La₅YMg₆ [Cmmm, #65] | r2SCAN meta-GGA | 5d-projected local density of states at the Fermi level per eV per lanthanum atom: 1.48 | 4f-projected local density of states at the Fermi level per eV per lanthanum atom: 0.13 | 4d-projected local density of states at the Fermi level per eV per yttrium atom: 1.46
ScAu₈Ga₂ [P1̄, #2] | r2SCAN meta-GGA | average volume of scandium atoms by Bader partitioning: 10.3 Å3 | average volume of gold atoms by Bader partitioning: 19.5 Å3 | average volume of gallium atoms by Bader partitioning: 12.6 Å3
HfZn₂Ga₅ [C2/m, #12] | r2SCAN meta-GGA | Hf 5d orbital occupancy per atom: 3.3 | hafnium 5d band centre (filled states only, Fermi level at zero): -2.70 eV | Zn 3d orbital occupancy per atom: 10 | zinc 3d band centre (filled states only, Fermi level at zero): -7.70 eV | Ga 4s orbital occupancy per atom: 1.1 | gallium 4s band centre (filled states only, Fermi level at zero): -6.42 eV
CrO₃ [C2/c, #15] | r²SCAN+rVV10 | average Bader charge of Cr: 2.19 e | average Bader charge of O: -0.73 e